First-principles data

HSE03 predicts that Bi$_2$RuFeO$_6$ [C2/m, monoclinic] (under an applied pressure of 4.5 GPa) has a magnetic moment of 0.60 μB per atom.